Within HSE06-D3(BJ)//r2SCAN+rVV10 with a ωB97M-V cluster correction, the reaction Br* + H* → HBr(g) (recombinative desorption) at neighbouring atoms of two dimers in one row (Ge-Br and Ge-H) on otherwise hydrogen-terminated Ge(001) 2x1 surface (surface supercell of 2.56 nm²) (remark: not checked against measurements) is found to have an overall reaction energy, products separated of 2.65 eV.
Within r2SCAN+rVV10//rev-vdW-DF2, the reaction SiBrCH3* → SiCH3* + Br* on Si-terminated hexagonal MoSi2(10-11) (remark: not checked against measurements; the surface itself rearranges) is found to have a reaction energy relative to isolated adsorbed species, without coadsorbate interactions of -0.67 eV.
Within r2SCAN+rVV10, the reaction Ge2H5* → GeH2* + GeH3* (decomposition of an adsorbed fragment; the group's GeH3 moves to a surface Si atom that is two bonds from its site, and its Ge atom bonds to a surface Si atom that is three or more bonds from its site) at the two atoms of one dimer (Si-Ge2H5 and Si-H) on otherwise bare Si(001)-(2×1) (surface supercell of 2.36 nm²) (remark: not checked against measurements; the surface rearranged as it relaxed) is found to have a reaction energy for forming the product at the most favourable site found of -0.83 eV.
*CH3CH2CH3 → *CH3CHCH3 + *H on Al3Ti(110) (Al-terminated) was studied in RPBE//rev-vdW-DF2 (remark: not checked against measurements), where its reaction energy relative to isolated adsorbed species, without coadsorbate interactions equals 0.88 eV.
The reaction O-[C6H11]* + Ru(EtCp)2 → O-Ru(EtCp)* + [C6H11]EtCp (Ru(EtCp)2 = bis(ethylcyclopentadienyl)ruthenium) at a full inhibitor layer of 3-hexyne (bound by hexyne + H* → C6H11*; 3.0 per nm²), less one molecule per cell, on monoclinic ZrO2(-111), hydroxylated (4.5 bridging OH per nm²) (supercell area of 1.33 nm²) was studied in rev-vdW-DF2//r2SCAN+rVV10 (remark: not checked against measurements; other bonds change too; the reference layer relaxed to a lower form), where its adsorbed-product state energy with respect to the isolated reactants equals 1.62 eV.
Within ωB97M-V//r2SCAN+rVV10, the reaction O-H* + Hf(MeCp)2Me(OMe) → O-Hf(MeCp)2(OMe)* + CH4 (Hf(MeCp)2Me(OMe) = methoxo(methyl)bis(methylcyclopentadienyl)hafnium) at a full inhibitor layer of trimethoxy(propyl)silane (bound by Si(nPr)(OMe)3 + H* → SiC5H13O2* + CH4O; 2.8 per nm²), less one molecule per cell, on amorphous SiO2 film surface with an areal OH density of 4.1/nm² (supercell area of 1.45 nm²) (remark: not checked against measurements; a spectator ligand has slipped on or left its metal; one patch of a glass that a learned potential made; the slab has a lower form) is found to have an adsorbed-product state energy with respect to the isolated reactants of -1.75 eV.
Within RPBE//rev-vdW-DF2, the decomposition of chemisorbed or physisorbed CH3CH(CH3)NH to surface-bound CH3CH(CH3)N and H on Al/Ni-terminated NiAl(110) (remark: not checked against measurements) is found to have a reaction energy relative to isolated adsorbed species, without coadsorbate interactions of -0.05 eV.
Within RPBE//r2SCAN+rVV10, the reaction H(g) + NH2* → NH* + H2(g) (abstraction by a radical) at a surface Si atom at a step's edge on otherwise H-passivated 4H-SiC(000-1) surface with bilayer-high steps (neighbouring Si site occupied by H, cell area 2.62 nm²) (remark: not checked against measurements) is found to have a ΔE_rxn from the separated reactants to the separated products of 0.03 eV.
Within rev-vdW-DF2, the surface reaction TaCl5(ads) + SiCl3(ads) → TaCl4(ads) + SiCl4(ads) on Si-terminated TaSi2(10-12) (remark: this method puts whole depositions too far uphill) is found to have a reaction energy relative to isolated adsorbed species, without coadsorbate interactions of 0.65 eV.
The reaction Ru(PhEt)(Et-chd) → Ru(PhEt)* + Et-chd* (Ru(PhEt)(Et-chd) = (1-ethyl-1,4-cyclohexadiene)(ethylbenzene)ruthenium) at a full inhibitor layer of trimethoxy(propyl)silane (bound by Si(nPr)(OMe)3 → SiC5H13O2* + CH3O*; 1.7 per nm²), less one molecule per cell, on clean TiN(100) (supercell area of 1.78 nm²) was studied in r2SCAN+rVV10 (remark: not checked against measurements), where its adsorbed-product state energy with respect to the isolated reactants equals -1.91 eV.
Within rev-vdW-DF2, the dissociation of adsorbed SiBr4 into adsorbed SiBr3 and adsorbed Br on the Si-terminated (021) surface of C49-TiSi2 (indexed with a < c < b) (remark: not checked against measurements) is found to have a reaction energy relative to isolated adsorbed species, without coadsorbate interactions of -1.40 eV.
the reaction Al(CH3CH(CH2)CH3)2I* → Al(CH3CH(CH2)CH3)I* + CH3CH(CH2)CH3* on Al-terminated θ-CuAl2(001) was studied in rev-vdW-DF2 (remark: this method puts whole depositions too far uphill), where its reaction energy relative to isolated adsorbed species, without coadsorbate interactions equals -0.14 eV.
the splitting of cyclo[CH2CH2CH2CH2CH2] into cyclo[CH2CH2CH2CH2CH] and atomic hydrogen on silicon-terminated PtSi(011) (all species adsorbed, axes b < a < c) was studied in r2SCAN+rVV10//rev-vdW-DF2 (remark: not checked against measurements), where its reaction energy relative to isolated adsorbed species, without coadsorbate interactions equals -1.40 eV.
Within rev-vdW-DF2//r2SCAN+rVV10, the etch step XeF2(g) → F (on 3 Pd) + XeF (on 1 Pd) (XeF2 breaking its Xe-F bond) on Pd(111) at zero adsorbate coverage (cell area 1.05 nm²) (remark: not checked against measurements; its electronic state is in doubt) is found to have an energy of reaction, separated reactants to product of -1.38 eV.
Within r2SCAN+rVV10//rev-vdW-DF2, the Al(C2H5)3Br* + TiBr3* ⟶ Al(C2H5)2Br* + Ti(C2H5)Br3* step at the Al-terminated γ-TiAl (110) slab (remark: this method puts whole depositions too far uphill; the energy of spin polarization is rev-vdW-DF2's; the slab's lower magnetic state isn't used) is found to have a reaction energy relative to isolated adsorbed species, without coadsorbate interactions of -0.95 eV.
*CH3OH → *CH2OH + *H on Mo5Si3(110) (Si-terminated) was studied in rev-vdW-DF2 (remark: not checked against measurements), where its reaction energy relative to isolated adsorbed species, without coadsorbate interactions equals -0.20 eV.
Within optB88-vdW//rev-vdW-DF2, the dissociation of adsorbed Ta(CH2)(CH3)2Cl2 to adsorbed Ta(CH3)2Cl2 and CH2 on N-terminated ε-TaN(10-11) (remark: this method puts whole depositions too far uphill) is found to have a reaction energy relative to isolated adsorbed species, without coadsorbate interactions of -0.46 eV.
the surface reaction CH3NCH_ads → CH3N_ads + CH_ads over Mo(110) was studied in r2SCAN+rVV10//rev-vdW-DF2 (remark: not checked against measurements), where its reaction energy relative to isolated adsorbed species, without coadsorbate interactions equals -1.09 eV.
The reaction Si2Cl6 → SiCl3* + SiCl3* on bare W(110) (1.13 nm² cell) was studied in r2SCAN+rVV10 (remark: not checked against measurements), where its adsorbed-product state energy with respect to the isolated reactants equals -4.35 eV.
the reaction NbHCp2* → NbCp2* + H* on Si-terminated NbSi2(10-12) was studied in rev-vdW-DF2 (remark: this method puts whole depositions too far uphill), where its reaction energy relative to isolated adsorbed species, without coadsorbate interactions equals -0.01 eV.
Within ωB97M-V//r2SCAN+rVV10, the reaction O-H* + MoO2Cl2 → O-MoO2Cl* + HCl at a full inhibitor layer of hexamethyldisilazane (bound by SiMe3(NHSiMe3) + H* → SiC3H9* + SiC3H11N; 2.7 per nm²) on amorphous Al2O3 film surface with an areal OH density of 7.2/nm² (supercell area of 1.11 nm²) (remark: not checked against measurements; one patch of a glass that a learned potential made; the slab has a lower form) is found to have a ΔE_rxn (separated reactants → separated products) of 0.23 eV.
The reaction Hf(NMe2)4 → HfC8H24N4(H)* (in which the surface's O-H bond parts, with what it took from the surface in brackets; Hf(NMe2)4 = tetrakis(dimethylamido)hafnium) at a full inhibitor layer of chlorotrimethylsilane (bound by SiMe3Cl + H* → SiC3H9* + HCl; 2.5 per nm²) on amorphous HfO2 film surface with an areal OH density of 6.7/nm² (supercell area of 1.19 nm²) was studied in r2SCAN+rVV10 (remark: not checked against measurements; a product has no bond to the surface, and might desorb; one patch of a glass that a learned potential made), where its adsorbed-product state energy with respect to the isolated reactants equals -0.75 eV.
The reaction Si-C + H2O → Si-OH + H-C of one molecule with one Si-C bond in amorphous SiOCN (hydrogen content 11 at.%, cell composition Si40O40N18C10H14) (at one 1.88 Å bond picked as typical, with the attacked Si bonded to 2 O, 1 N and 1 C, and the leaving C to 4 Si at angles of 105°, 111° and 122° to the bond) was studied in rev-vdW-DF2 on r2SCAN+rVV10 geometries (remark: the same calculation in r2SCAN+rVV10 missed its lab check on reaction energies; the glass is a bond-switching model; other bonds change too), where its overall reaction energy from the free gas molecule and guest-free glass to the product (negative if downhill) equals 0.01 eV.
Within HSE06-D3(BJ)//r2SCAN+rVV10, the reaction [C2H5O]* + MoCl5 → Cl* + [C2H5O]MoCl4 at a full inhibitor layer of ethanol (bound by EtOH + OH* → C2H5O* + H2O; 4.7 per nm²), less one molecule per cell, on amorphous Ta2O5 with 4.7 OH per nm² (1.27 nm² cell) (remark: not checked against measurements; one patch of a glass that a learned potential made; the separated products may be too high; the slab has a lower form) is found to have a ΔE_rxn (separated reactants → separated products) of -0.33 eV.
the reaction SiCl3CH3* → CH3* + SiCl3* on Si-terminated MnP-type RhSi(011) (axes b < a < c) was studied in rev-vdW-DF2 (remark: not checked against measurements), where its reaction energy relative to isolated adsorbed species, without coadsorbate interactions equals -0.93 eV.
*CH2CCH2 → *CH2CCH + *H on RuAl(100) (Al-terminated) was studied in RPBE//rev-vdW-DF2 (remark: not checked against measurements), where its reaction energy relative to isolated adsorbed species, without coadsorbate interactions equals 0.48 eV.
Within optB88-vdW//rev-vdW-DF2, the reaction CoI2* → CoI* + I* on Si-terminated CoSi2(111) (remark: this method puts whole depositions too far uphill) is found to have a reaction energy relative to isolated adsorbed species, without coadsorbate interactions of -0.06 eV.
The reaction PH2(tBu) → PH(tBu)* + H* (PH2(tBu) = (tert-butyl)phosphine) on clean p(2×2)-reconstructed Si0.5Ge0.5(100) surface with asymmetric dimers (supercell area of 1.22 nm²) was studied in optB88-vdW//r2SCAN+rVV10 (remark: not checked against measurements; one random arrangement of the alloy), where its adsorbed-product state energy with respect to the isolated reactants equals -1.74 eV.
The reaction Mo(MeCp)(CO)2(NO) → Mo(MeCp)(CO)(NO)* + CO* (Mo(MeCp)(CO)2(NO) = dicarbonyl(methylcyclopentadienyl)(nitrosyl)molybdenum) on bare (111) face of platinum (supercell area of 1.07 nm²) was studied in r2SCAN+rVV10 (remark: not checked against measurements; its electronic state is in doubt), where its annealed-surface reaction energy, separated reactants to adsorbed products equals -4.47 eV.
Within rev-vdW-DF2, H loss from cyclo[C(CH2CH3)CH(O)CHCHCHCH]* to the surface, giving cyclo[C(CH2CH2)CH(O)CHCHCHCH]* + H*, on Ru(10-11) (remark: not checked against measurements) is found to have a reaction energy relative to isolated adsorbed species, without coadsorbate interactions of -0.36 eV.
NH(ads) + O(ads) → OH(ads) + N(ads) on Co/Si-terminated CoSi(100) was studied in optB88-vdW//rev-vdW-DF2 (remark: not checked against measurements), where its reaction energy relative to isolated adsorbed species, without coadsorbate interactions equals 0.54 eV.
The reaction [C6H6N]* + Hf(MeCp)2Me(OMe) → Me* + [C6H6N]Hf(MeCp)2(OMe) (Hf(MeCp)2Me(OMe) = methoxo(methyl)bis(methylcyclopentadienyl)hafnium) at a full inhibitor layer of aniline (bound by aniline → C6H6N* + ½ H2; 5.4 per nm²), less one molecule per cell, on bare (111) face of copper (supercell area of 1.48 nm²) was studied in rev-vdW-DF2//r2SCAN+rVV10 (remark: not checked against measurements; a surface atom is drawn up, over an unknown barrier; the separated products may be too high), where its ΔE_rxn (separated reactants → separated products) equals 1.51 eV.